Within DFT-r2SCAN, an O atom (bonded to 1 In, 1 Ga and 1 Zn; to 1 In, 1 Ga and 2 Zn without the defect; 2.65 Å from the defect) at an O vacancy holding one H (charge +1; as H on metal; the missing O was bonded to 1 In, 1 Ga and 1 Zn; nearest metals In at 2.0 Å, Zn at 2.0 Å, Ga at 3.4 Å, In at 3.6 Å and Zn at 4.1 Å) in reduced-density amorphous InGaZnO4 (ρ = 4.75 g cm⁻³) (remark: not checked against measurements; a learned potential made the glass; without the cell's charged background, about 0.2 eV higher per unit of positive charge; with the core hole its sign may differ) is found to have an initial-state O 1s binding-energy shift (relative to its element's mean in the defect-free film) of -0.26 eV and an initial-state O 1s binding-energy shift (relative to the same atom without the defect) of 0.07 eV.